Calculated properties

DFT-r2SCAN predicts that VMnRuRh (space group F-43m, cubic) has a permittivity at 633 nm (ε1) of -0.21 and a permittivity at 633 nm (ε2) of 46. DFT-r2SCAN gives Y6Ru5Zn (space group Immm, orthorhombic) a permittivity at 633 nm (ε1) of -4.5 and a permittivity at 633 nm (ε2) of 13. DFT-r2SCAN predicts that La4AuGaN (space group Cmcm, orthorhombic) has a permittivity at 633 nm (ε1) of -0.50 and a permittivity at 633 nm (ε2) of 16. DFT-r2SCAN predicts that AgAu6Sb (space group Fmmm, orthorhombic) has a permittivity at 633 nm (ε1) of -15 and a permittivity at 633 nm (ε2) of 18. DFT-r2SCAN gives Y2ScAgC (space group P4/mmm, tetragonal) a permittivity at 633 nm (ε1) of 3.0 and a permittivity at 633 nm (ε2) of 11. DFT-r2SCAN predicts that Y2PtGa (space group P4/mmm, tetragonal) has a permittivity at 633 nm (ε1) of -1.1 and a permittivity at 633 nm (ε2) of 16. DFT-r2SCAN gives InSn4Bi (space group C2/m) a permittivity at 633 nm (ε1) of -30 and a permittivity at 633 nm (ε2) of 31. DFT-r2SCAN gives YIr4Ga6 (space group P-6m2) a permittivity at 633 nm (ε1) of -1.8 and a permittivity at 633 nm (ε2) of 21. DFT-r2SCAN predicts that La2Rh3IrGe4 (space group P-4m2, tetragonal) has a permittivity at 633 nm (ε1) of -1.0 and a permittivity at 633 nm (ε2) of 14. r2SCAN+rVV10 predicts that TlMo3Te3 (space group P63/m, hexagonal) has a permittivity at 633 nm (ε1) of 20 and a permittivity at 633 nm (ε2) of 12. DFT-r2SCAN predicts that Ca2AgIn8 (space group P4/mmm, tetragonal) has a permittivity at 633 nm (ε1) of -23 and a permittivity at 633 nm (ε2) of 18. DFT-r2SCAN predicts that La3NiIr2Sn3 (space group P-62m, hexagonal) has a permittivity at 633 nm (ε1) of 3.0 and a permittivity at 633 nm (ε2) of 20. DFT-r2SCAN gives Mg2AgSn (space group P4/mmm) a permittivity at 633 nm (ε1) of -7.3 and a permittivity at 633 nm (ε2) of 25. DFT-r2SCAN predicts that Pt3Ag5 (space group C2/m, monoclinic) has a permittivity at 633 nm (ε1) of -11 and a permittivity at 633 nm (ε2) of 17. DFT-r2SCAN gives Cu3Zn (space group Pm-3m) a permittivity at 633 nm (ε1) of -14 and a permittivity at 633 nm (ε2) of 4.0. DFT-r2SCAN predicts that Pd8Au2Te (space group C2/m, monoclinic) has a permittivity at 633 nm (ε1) of -9.4 and a permittivity at 633 nm (ε2) of 21. DFT-r2SCAN predicts that ScAgGe (space group P-6m2, hexagonal) has a permittivity at 633 nm (ε1) of 12 and a permittivity at 633 nm (ε2) of 15. DFT-r2SCAN predicts that Zr2RhGa (space group P21/m) has a permittivity at 633 nm (ε1) of -0.83 and a permittivity at 633 nm (ε2) of 19. DFT-r2SCAN predicts that Sc2Zn15Ga2 (space group R-3m, rhombohedral) has a permittivity at 633 nm (ε1) of 3.4 and a permittivity at 633 nm (ε2) of 32. DFT-r2SCAN gives Rh6Pt (space group C2/m, monoclinic) a permittivity at 633 nm (ε1) of -38 and a permittivity at 633 nm (ε2) of 31. r2SCAN+rVV10 gives CaBi3 (space group P-1, triclinic) a permittivity at 633 nm (ε1) of -3.2 and a permittivity at 633 nm (ε2) of 29. DFT-r2SCAN gives TiNb5Mo6 (space group Immm, orthorhombic) a permittivity at 633 nm (ε1) of -3.2 and a permittivity at 633 nm (ε2) of 20. DFT-r2SCAN predicts that Ca2RhPt3Ga4 (space group P-4m2) has a permittivity at 633 nm (ε1) of -8.9 and a permittivity at 633 nm (ε2) of 19. DFT-r2SCAN predicts that Ti4C3N (space group R-3m) has a permittivity at 633 nm (ε1) of 10 and a permittivity at 633 nm (ε2) of 9.8. DFT-r2SCAN gives ZnGa5Sn (space group P4/mmm, tetragonal) a permittivity at 633 nm (ε1) of -47 and a permittivity at 633 nm (ε2) of 23. DFT-r2SCAN gives Sr2Mg3Pd4 (space group Cmce, orthorhombic) a permittivity at 633 nm (ε1) of -7.8 and a permittivity at 633 nm (ε2) of 11. DFT-r2SCAN predicts that Y2PdCuGa4 (space group Amm2) has a permittivity at 633 nm (ε1) of -1.8 and a permittivity at 633 nm (ε2) of 23. DFT-r2SCAN gives Ti4MoC4N (space group R-3m, rhombohedral) a permittivity at 633 nm (ε1) of 4.9 and a permittivity at 633 nm (ε2) of 10. r2SCAN+rVV10 gives Sr2Au2Sb (space group C2/m, monoclinic) a permittivity at 633 nm (ε1) of 6.1 and a permittivity at 633 nm (ε2) of 13. DFT-r2SCAN gives L21 Au2MnAl a permittivity at 633 nm (ε1) of -6.6 and a permittivity at 633 nm (ε2) of 9.2. DFT-r2SCAN predicts that Fe6Si (space group R-3m) has a permittivity at 633 nm (ε1) of -3.1 and a permittivity at 633 nm (ε2) of 19. DFT-r2SCAN gives Ti2RhSi2 (space group P4/mbm, tetragonal) a permittivity at 633 nm (ε1) of 9.0 and a permittivity at 633 nm (ε2) of 24.